First-principles data

Sc5TaN6 (No. 12), Cl_i by r2SCAN (remark: with one N atom pushed out of its site, with the framework broken) -> Cl binding energy (one added atom) -6.27 eV
CaAl2Ge2 (116) surface (No. 139) by r2SCAN -> specific surface energy 0.50 J/m²
Ag3InGa2Te6 (No. 82) by HSE06+D3 -> total magnetic moment per atom 0.00 Bohr magnetons per atom
LaIr2 (110) surface (No. 227) by r2SCAN -> specific surface energy 1.77 J/m²